Simulation summary

Calculations on Li substituting for Ag in L11 PtAg (space group R-3m) (25% Li) with LDA yield a density of states within about 0.4 eV of the Fermi energy of 0.410 states/eV per atom.

With SCAN, we obtain for RuRhAl (space group I4mm) a density of states within about 0.4 eV of the Fermi energy of 1.175 states/eV per atom.